Computed values

Calculations on Ti2AlC (P63/mmc, no. 194) (MAX structure, stretched along [0001] with every other stress component held at zero) with r2SCAN yield a bond distance r_Ti–Al (bond with the largest elongation, ε_tensile = 0%) of 2.885 Å, a bond distance r_Ti–Al (bond with the largest elongation, ε_tensile = 1%) of 2.906 Å, a bond distance r_Ti–Al (bond with the largest elongation, ε_tensile = 2.5%) of 2.939 Å, a bond distance r_Ti–Al (bond with the largest elongation, ε_tensile = 5%) of 2.995 Å, a bond distance r_Ti–Al (bond with the largest elongation, ε_tensile = 7.5%) of 3.053 Å and a bond distance r_Ti–Al (bond with the largest elongation, ε_tensile = 10%) of 3.110 Å.